compound  symmetry  case  functional  remark  result
Pt2Au13  P-1, No. 2  O_i (q = 0) center, 30-atom cell  HSE06  -  D(E) averaged from about 0.4 eV below to about 0.4 eV above EF 0.255 states/eV per atom
Ti5Ru2C3  R-3m, No. 166  V_Ti (q = 0) center (site 3 of 3), 40-atom cell, from the pure elements  r2SCAN  -  E_f 4.76 eV
ScNi2B  P3212, No. 153  Pt_Ni center, 1 in 18  r2SCAN  -  unit-cell parameter a 4.865 angstrom; lattice constant c 7.140 angstrom; mean distance between the dopant and its 2 nearest neighbours 2.052 angstrom; atomic volume change ΔΩ/Ω0 1.404 %
TaRu6Al5  C2/m, No. 12  Au_Ru center (next to 7 Al, 6 Ru and 1 Ta), 1 in 18  PBEsol  -  D(E) averaged from about 0.4 eV below to about 0.4 eV above EF 0.552 states/eV per atom
Ti3NbRu4  P4/mmm, No. 123  (1 1 0)-oriented surface, 4.3 Å film  HSE06  doubtful: it includes the strain energy of another functional's geometry  surface energy 2.61 J/m²
ordered Rb0.5K2.5P  P3m1, No. 156  (11-20)-oriented surface, 5.7 Å film  HSE06  -  calculated bandgap 0.41 eV
VCo3  Pm-3m  Ag substituting for Co, 1 in 24  PBEsol  -  D(E) averaged from about 0.4 eV below to about 0.4 eV above EF 0.987 states/eV per atom
YWO4  Cmmm, No. 65  V_O (q = 0) center (3-fold site), 24-atom cell, from the pure elements  HSE06  doubtful: it includes the strain energy of another functional's geometry  E_f 5.26 eV